First-principles data

At the DFT (PBEsol) level, orthorhombic Se2TeZn3 (Pmm2) (remark: doubtful) shows an εs of 11.0.